DFT results

| crystal | system | functional | remark | optical permittivity along a | optical permittivity along b | optical permittivity along c |
|---|---|---|---|---|---|---|
| 16-formula-unit anatase TiO2 cell containing 1 substitutional Be_Ti and 2 interstitial H_i | most stable configuration found, fully relaxed cell, P1 symmetry, ideal anatase axes with a ≤ b | LDA | the same calculation in PBEsol on the r2SCAN+rVV10 structure missed its lab check | 6.55 | 6.61 | 5.90 |